DFT results

CHCHCHCHCH* dissociation to CHCHCHCHC* + H* at the (110) surface of tungsten; harmonic transition-state theory on r²SCAN+rVV10//rev-vdW-DF2 (remark: the same calculation in rev-vdW-DF2 missed its lab check on barriers); log10 of the forward rate constant in s⁻¹ (200 °C): 9.3; log10 of the forward rate constant in s⁻¹ (300 °C): 10.1; log10 of the forward rate constant in s⁻¹ (400 °C): 10.6; log10 of the backward rate constant in s⁻¹ (300 °C, per site at unit coverages): 3.5
a-InGaZnO<sub>4</sub> (cooling rate 270 K/ps), O atom (bonded to 1 In, 1 Ga and 1 Zn; 2.46 Å from the defect) at an O vacancy (charge +2; the missing O was bonded to 1 In, 1 Ga and 1 Zn; nearest metals Zn at 1.7 Å, In at 2.1 Å, Ga at 2.9 Å, Zn at 3.2 Å and Zn at 3.5 Å); LAK on r²SCAN geometries (remark: such values missed their lab check; a learned potential made the glass; includes a lasting rearrangement of the glass); quadrupole coupling C_Q of ¹⁷O: 5.13 MHz